Calculated properties

Within DFT (r2SCAN), an extra C atom in amorphous Ti42C17N41 (mean over cells, at the most stable site) (remark: a most stable site has a host atom moved to another place, and a lower one may have been missed; a learned potential made the glass) is found to have a r<sub>min</sub> from C to the host of 1.35 angstrom and a coordination of C of 5.